Computed values

Ba8Sr2Ca (P-1, triclinic), neutral V_Sr, 33-atom supercell, elemental reference states
functional: AM05
remark: doubtful: it includes the strain energy of another functional's geometry
E_form: 2.53 eV

monoclinic WP2, Ag_W, substituted fraction x = 1/12
functional: r2SCAN
electronic DOS in a window of about ±0.4 eV centered on the Fermi energy: 0.317 states/eV per atom

ordered W0.75Mo0.25S0.75Se1.25 (P3m1, trigonal)
functional: r2SCAN+D3(BJ)
a-axis lattice constant: 3.248 Å
lattice parameter c: 25.62 Å

hexagonal Ga2S3 (P61, hexagonal), Li_Ga (site 1 of 2), substituted fraction x = 1/12
functional: PBEsol+D3(BJ)
remark: doubtful: it includes the strain energy of another functional's geometry
energy of substitution: 0.18 eV

MgHg2STeSe (Cm)
functional: r2SCAN
calculated band-gap energy: 0.18 eV

Cd3Se2Te (Imm2)
functional: r2SCAN
cell volume per atom: 30.9 Å³/atom

CrAl12, (001) film, about 8 Å thick, with Zn for the outermost Al
functional: HSE06
remark: doubtful
electron work function: 4.10 eV

LiRuF6 (P312), neutral Li interstitial, 24-atom cell
functional: HSE06
cell spin magnetic moment: 8 μB

PbMn2I6 (C2/m, monoclinic), neutral Pb_I (next to 1 Mn and 2 Pb), supercell size: 36 atoms
functional: rVV10
cell spin magnetic moment: 39 μB
max. atomic spin moment ms: 4.526 μB

TaW5 (C2/m), (110) surface, 9.0 Å film
functional: r2SCAN+SOC
electronic DOS in a window of about ±0.2 eV centered on the Fermi energy: 0.686 states/eV per atom

Hf2NiSi3 (Fmmm, orthorhombic), neutral Si_Ni, 36-atom supercell, elemental reference states
functional: r2SCAN
E_form: 3.42 eV

B3AlNAs3 (Amm2, orthorhombic)
functional: HSE06
cell volume per atom: 13.1 Å³/atom